First-principles data

Calculations on tellurium(VI) oxide in P321, #150 (carriers: electrons) with HSE06 with spin-orbit coupling where it matters, over all directions yield a mean electron effective mass of 0.46 electron masses.